r²SCAN predicts that GaAl3N2P2 in Pm has a hole effective mass (harmonic mean over directions) of 0.429 mₑ.
r2SCAN+rVV10 gives Mg2PbI6 in C2/m a hole effective mass (harmonic mean over directions) of 0.897 mₑ.
PBEsol+D3 predicts that Ba2AuP in Fm-3m has a hole effective mass (harmonic mean over directions) of 0.247 mₑ, a G_VRH of 26.16 GPa, a Hill-averaged Young's modulus of 65.84 GPa, a stiffness matrix element C11 of 87.09 GPa and a stiffness matrix element C12 of 24.55 GPa.
r2SCAN+SOC gives K2SnZn2Te4 in C2/m a hole effective mass (harmonic mean over directions) of 0.555 mₑ.
MS-B86bl predicts that Sr3S2Se in P-3m1 has a hole effective mass (harmonic mean over directions) of 0.621 mₑ.
rMGGAC predicts that Sr2GaNbO6 in I4/m (remark: doubtful) has a hole effective mass (harmonic mean over directions) of 1.424 mₑ.
r²SCAN predicts that LiAlS2 in P-3m1 has a hole effective mass (harmonic mean over directions) of 0.711 mₑ.
optPBE-vdW gives Zn3Se2Te in P3m1 a hole effective mass (harmonic mean over directions) of 0.183 mₑ, a G_VRH of 23.45 GPa, a Hill-averaged Young's modulus of 60.70 GPa, a stiffness matrix element C11 of 85.71 GPa and a stiffness matrix element C12 of 33.11 GPa.
optB88-vdW predicts that Ag2SI4 in I4/m has a hole effective mass (harmonic mean over directions) of 1.213 mₑ, a G_VRH of 7.87 GPa, a Hill-averaged Young's modulus of 20.39 GPa, a stiffness matrix element C11 of 31.90 GPa and a stiffness matrix element C12 of 6.47 GPa.
HSE06 predicts that Sr2HfZrO6 in Pm (remark: doubtful) has a hole effective mass (harmonic mean over directions) of 3.160 mₑ.
r²SCAN gives Sr2GaO3H in I4mm a hole effective mass (harmonic mean over directions) of 1.332 mₑ.
PBEsol gives Na6O2S in P-31m (remark: doubtful) a hole effective mass (harmonic mean over directions) of 5.263 mₑ.
WC gives Sr2SiO4 in I4/mmm a hole effective mass (harmonic mean over directions) of 1.162 mₑ.
SCAN+rVV10 gives BaY2O4 in Cmcm (remark: doubtful) a hole effective mass (harmonic mean over directions) of 2.604 mₑ.
LDA predicts that CsKNa3H5 in Cm has a hole effective mass (harmonic mean over directions) of 0.836 mₑ.
PBEsol gives SrCa2PbTeSe3 in Pm (remark: doubtful) a hole effective mass (harmonic mean over directions) of 0.537 mₑ.
r²SCAN gives YRhH6 in R-3m a hole effective mass (harmonic mean over directions) of 0.265 mₑ, a G_VRH of 48.39 GPa, a Hill-averaged Young's modulus of 121.2 GPa, a stiffness matrix element C11 of 166.2 GPa and a stiffness matrix element C12 of 43.94 GPa.
r²SCAN predicts that Zr3Pd4Bi3As in I222 has a hole effective mass (harmonic mean over directions) of 0.396 mₑ, a max. Γ phonon freq. (computed cell) of 211.4 cm^-1 and an energy relative to the composition-weighted average of Zr3Pd4As4 and Zr3Pd4Bi4 in their I-42m forms of 29.33 meV per atom.
r²SCAN predicts that Ca6HfSe8 in Fm-3m has a hole effective mass (harmonic mean over directions) of 0.525 mₑ and a max. Γ phonon freq. (computed cell) of 264.6 cm^-1.
rVV10 predicts that In2Al3PAs4 in I-4m2 has a hole effective mass (harmonic mean over directions) of 0.155 mₑ.
PBEsol+D3(BJ) gives Mg3PBr3 in Pm (remark: doubtful) a hole effective mass (harmonic mean over directions) of 0.603 mₑ.
PBEsol gives LiYC in F-43m a hole effective mass (harmonic mean over directions) of 0.919 mₑ, a G_VRH of 42.55 GPa, a Hill-averaged Young's modulus of 111.0 GPa, a stiffness matrix element C11 of 212.8 GPa and a stiffness matrix element C12 of 35.59 GPa.
r²SCAN predicts that Pb3SrO4 in Cmmm (remark: doubtful: the gap is so narrow that the bands may be inverted) has a hole effective mass (harmonic mean over directions) of 0.097 mₑ.
r²SCAN predicts that Cs2MnCl4Br2 in I4/mmm (remark: doubtful) has a hole effective mass (harmonic mean over directions) of 1.613 mₑ.
mBJ gives Sc2In2YN5 in R3m a hole effective mass (harmonic mean over directions) of 0.490 mₑ.
LDA gives SrSnS2 in Cm a hole effective mass (harmonic mean over directions) of 0.167 mₑ.
PBEsol+D3(BJ) gives ordered Mg0.5Hg0.5O in R-3m a hole effective mass (harmonic mean over directions) of 1.269 mₑ, a stiffness matrix element C11 of 148.9 GPa, a stiffness matrix element C12 of 51.50 GPa, a stiffness matrix element C13 of 58.40 GPa and a stiffness matrix element C33 of 417.5 GPa.
HSE06+D3(BJ) predicts that InGeTe3 in R-3 has a hole effective mass (harmonic mean over directions) of 0.407 mₑ, a G_VRH of 19.66 GPa, a Hill-averaged Young's modulus of 49.50 GPa, a stiffness matrix element C11 of 85.36 GPa, a stiffness matrix element C12 of 27.69 GPa and a stiffness matrix element C13 of 15.04 GPa.
r²SCAN gives KIBr2 in P63/mmc a hole effective mass (harmonic mean over directions) of 1.991 mₑ.
HISS predicts that Ba2AgSbO6 in I4/m (remark: doubtful) has a hole effective mass (harmonic mean over directions) of 1.717 mₑ.
r²SCAN gives CaSn2Te3 in P-3m1 a hole effective mass (harmonic mean over directions) of 0.127 mₑ.
PBEsol predicts that MgHgCdS3 in Imm2 has a hole effective mass (harmonic mean over directions) of 0.328 mₑ, a G_VRH of 16.99 GPa, a Hill-averaged Young's modulus of 46.55 GPa, a Voigt-Reuss-Hill Poisson ratio ν_VRH of 0.369 and a vL (polycrystal) of 4.065 km/s.